Computed values

anisotropic Eliashberg theory in PBEsol gives Ca2GaSi3 (P3m1) a superconducting temperature by anisotropic Eliashberg theory of 7.8 K.